DFT results

At the SCAN level, a neutral Zr vacancy (4-fold site) in Zr3GeO8 (I-42m) (24-atom cell, from the pure elements) (remark: doubtful: it includes the strain energy of another functional's geometry) shows a defect formation energy of 16.96 eV.
According to PBE, In_Cd in Zn3CdSe4 (#215) (substitution level 1/4) has an energy of substitution of 1.02 eV.
According to r²SCAN+rVV10, SiC(10-10) (#194) (12.4-Å-thick slab) has a D(E) averaged from about 0.2 eV below to about 0.2 eV above EF of 0.323 states/eV per atom.
At the PBEsol level, V_O^{0} (3-fold site) in SnSiO4 (#113) (24-site supercell) shows an average outward movement of the atoms coordinating the defect site of -0.031 angstrom and a maximum change in position of a host atom of 0.590 angstrom.
According to vdW-DF-cx, an atomically thin sheet of WSSe (#164) (1-layer slab) (remark: doubtful) has a CBM depth below vacuum of 3.39 eV.
According to PET-OMAD-S (machine-learned potential), Ti3Nb2N5 (#139) has a G_Hill of 150.1 GPa, a VRH-averaged elastic modulus E of 381.9 GPa, a C11 of 474.1 GPa, a C12 of 252.4 GPa, a C13 of 130.3 GPa and a C33 of 544.0 GPa.
According to r²SCAN, Ga3Al5Sb3As5 (#8) has an average electron effective mass of 0.08 m₀.
At the SevenNet-l3i5 (machine-learned potential) level, C_N (site 1 of 2) in beta-Si3N4 (#176) (substitution level 1/24) shows an energy of substitution of 3.70 eV.
According to LDA, NiAl2(001) (#71) (12.0-Å-thick slab) has a D(E) averaged from about 0.2 eV below to about 0.2 eV above EF of 0.463 states/eV per atom.
At the PBEsol level, TaNbP2O10 (#99) shows a directionally averaged hole effective mass (harmonic mean) of 1.888 m₀, a G_Hill of 67.30 GPa, a VRH-averaged elastic modulus E of 172.3 GPa, a maximum phonon frequency at Γ (simulation cell) of 1151 1/cm, a mixing enthalpy with respect to P4/nmm TaPO5 and P4/nmm NbPO5 of 0.604 meV per atom and a Poisson's ratio (Voigt–Reuss–Hill average) of 0.280.
According to LDA, C_i^{0} in 211 MAX phase Nb2AlC (32-atom cell, chemical potentials of the pure elements) (remark: doubtful: it includes the strain energy of another functional's geometry) has a defect formation energy of 0.71 eV.
According to LDA, CaSn(010) (#63) (16.9-Å-thick slab) has an average nearest-neighbor distance ⟨dNN⟩ of 3.035 angstrom, an extent of the slab's atomic coordinates along the surface normal of 14.09 angstrom and a shortest interatomic distance of 2.881 angstrom.
According to PBEsol, As_Se (site 2 of 3) in Cd4Se3Te (#8) (substitution level 1/12) has an energy of substitution of 1.88 eV.
At the PET-OMat-S (machine-learned potential) level, CoAg(11-20) (#187) (5.4-Å-thick slab) shows a surface energy γ of 1.00 J m⁻².
According to PW91, Al2CS(11-20) (#160) (6.9-Å-thick slab) has a CBM depth below vacuum of 3.76 eV.
At the LAK level, Na2Mg2SbP (Cm) shows a directionally averaged hole effective mass (harmonic mean) of 0.425 m₀.
At the PBEsol level, PtCuAl4 (#97) shows a D(E) averaged from about 0.4 eV below to about 0.4 eV above EF of 0.365 states/eV per atom.
According to LDA, Rb4CaCd3Cl12 (#229) has an average electron effective mass of 0.34 m₀.
At the LDA level, P_i^{0} in In2GaP3 (#156) (24-atom cell, chemical potentials of the pure elements) (remark: doubtful: it includes the strain energy of another functional's geometry) shows a defect formation energy of 2.46 eV.
At the r²SCAN level, Ag_Pt in FePtNi6 (#123) (substitution level 1/4) (remark: doubtful: it includes the strain energy of another functional's geometry) shows an energy of substitution of 1.09 eV.
According to PBE+D3, dhcp Cu(0001) (10.5-Å-thick slab) has a D(E) averaged from about 0.2 eV below to about 0.2 eV above EF of 0.342 states/eV per atom.
According to r²SCAN, Ga substituting for Al (next to 8 Al, 1 Nb and 3 Ti) in TiNbAl6 (C2/m) (1 in 18) has a D(E) averaged from about 0.4 eV below to about 0.4 eV above EF of 0.300 states/eV per atom.
At the r²SCAN level, L10 NiCu(110) (3.5-Å-thick slab) (remark: doubtful: it includes the strain energy of another functional's geometry) shows a surface energy γ of 2.15 J m⁻².
At the PBE+D3(BJ) level, NbMoS4 (#8) shows a formation energy per atom of -1.08 eV per atom.
At the PBE level, AlGa3 (Pm-3m) shows an atomic volume of 18.3 Å³/atom.
According to rev-vdW-DF2, TiCuAl2(110) (#123) (4.0-Å-thick slab) has a D(E) averaged from about 0.2 eV below to about 0.2 eV above EF of 0.909 states/eV per atom.
At the PBEsol level, the (11-20) surface of In3TeSeS (P3m1) (6.2 Å film) shows a D(E) averaged from about 0.2 eV below to about 0.2 eV above EF of 0.192 states/eV per atom.
According to r²SCAN, a neutral Ga-on-Al antisite in GaAlO3 (Cc) (30-atom cell) has an average outward movement of the atoms coordinating the defect site of 0.071 angstrom and a maximum change in position of a host atom of 0.170 angstrom.
According to LAK, V_W^{0} (site 3 of 3) in W5MoN6 (#25) (24-atom cell, chemical potentials of the pure elements) (remark: doubtful: it includes the strain energy of another functional's geometry) has a defect formation energy of -2.45 eV.
At the LDA level, TiNbSi4(110) (#22) (8.3-Å-thick slab) shows a D(E) averaged from about 0.2 eV below to about 0.2 eV above EF of 0.488 states/eV per atom.
According to revTPSS, a neutral Si vacancy (site 6 of 9) in SnSi9 (Cm) (30-atom cell, Si-rich) (remark: doubtful: it includes the strain energy of another functional's geometry) has a defect formation energy of 3.16 eV.
Experiment gives NbSe2 (P63/mmc) a = 3.44, c = 25.24 Å (4H, phase reported at Nb excess x 0.05-0.17). At the PBE+D3(BJ) level, NbSe2 (#194) shows a lattice parameter a of 3.422 angstrom and a c of 24.29 angstrom.